crystal	method	remark	result	measured
tetragonal magnesium silicon arsenide (001) contacted by monoclinic titanium monoxide (20$\bar{1}$)	r²SCAN+rVV10 with HSE06 band edges	this method failed a lab check: a barrier's change between two metals on one substrate	n-type SBH 1.06 eV; p-type SBH 0.70 eV	-
Lu$_3$Si$_5$/Ga$_2$AsSb(001) stack	r²SCAN with HSE06 band edges	this method failed a lab check: a barrier's change between two contacts on one III–V crystal; this method failed a lab check: a barrier's change between two nitrides or other such compounds on Si or Ge	n-type SBH -0.11 eV; p-type SBH 0.52 eV	-
yttrium oxide (110) covered by tantalum(110)	r²SCAN+rVV10 with HSE06 band edges	-	n-type SBH 1.55 eV	-
trigonal zirconium diselenide (0001) contacted by L12 HfIr$_3$(100)	r²SCAN+rVV10 with HSE06 band edges	this method failed a lab check: a barrier's change between two metals on one substrate	n-type SBH 0.15 eV; p-type SBH 0.69 eV	-
ZrRu$_2$/gallium nitride (000$\bar{1}$) stack	r²SCAN with HSE06 band edges	this method failed its lab check	n-type SBH 0.57 eV; p-type SBH 2.59 eV	-
Fm-3m TiC(100) on Ia-3 AgSbF6(100)	r²SCAN+rVV10 with HSE06 band edges	this method failed a lab check: a barrier's change between two metals on one substrate	n-type SBH 0.07 eV; p-type SBH 3.26 eV	-
Pd on 4H-SiC(000-1)	r²SCAN with HSE06 band edges	this method failed its lab check	n-type SBH 0.98 eV; p-type SBH 2.15 eV	Pd on SiC (4H): Schottky barrier for electrons = 1.18 eV ((0001) face, as deposited, ideality factor 1.35, C-V)
YLF(101) covered by rhodium(001)	r²SCAN+rVV10 with HSE06 band edges	-	n-type SBH 4.65 eV	-
YIn$_3$/aluminum nitride (000$\bar{1}$) stack	r²SCAN with HSE06 band edges	this method failed its lab check	n-type SBH 2.02 eV; p-type SBH 3.59 eV	-
lanthanum scandate (001) covered by cobalt(0001)	r²SCAN+rVV10 with HSE06 band edges	-	n-type SBH 2.40 eV	-
beryllium/cadmium telluride (110) stack	r²SCAN with HSE06 band edges	this method failed a lab check: a barrier's change between two contacts on one III–V crystal; this method failed a lab check: a barrier's change between two nitrides or other such compounds on Si or Ge	n-type SBH 0.04 eV; p-type SBH 1.20 eV	-
gallium nitride channel with an a-Ta$_{0.8}$Si$_{0.2}$O$_{1.46}$N$_{0.63}$ dielectric	r²SCAN with hybrid band edges	a learned potential made the glass; this method failed a lab check: barrier for electrons	conduction band offset (CBO, Ta$_{0.8}$Si$_{0.2}$O$_{1.46}$N$_{0.63}$ minus GaN) 0.994 eV	-
HfPd$_3$/cadmium selenide (0001) stack	r²SCAN with HSE06 band edges	this method failed its lab check	n-type SBH 0.09 eV; p-type SBH 1.32 eV	-
barium sulfate (001) covered by nickel(111)	r²SCAN+rVV10 with HSE06 band edges	-	n-type SBH 3.99 eV	-
cuprite cuprous oxide (111) contacted by α-Ti$_3$AlC$_2$(0001)	r²SCAN+rVV10 with HSE06 band edges	this method failed a lab check: a barrier's change between two metals on one substrate	n-type SBH 0.83 eV; p-type SBH 1.12 eV	-
rhombohedral RbYS$_2$(0001) contacted by hexagonal tantalum disilicide (0001)	r²SCAN+rVV10 with HSE06 band edges	this method failed a lab check: a barrier's change between two metals on one substrate	n-type SBH 2.91 eV; p-type SBH 0.31 eV	-